HSE06 run on α-aluminum oxide (space group R-3c), Co substitutional on Al (Co_Al), +1 charge state, S = 1/2, symmetry close to C3 finished: total spin population on the Al atoms = 0.01 electrons, total spin population on the Co atoms = 1.08 electrons, total spin population on the O atoms = -0.09 electrons